Cu2SiTe3 (Cc, No. 9)
functional: r2SCAN+rVV10
highest principal lattice thermal conductivity (LTC) at 300 K from an r2SCAN phonon BTE calculation: 7.26 W m-1 K-1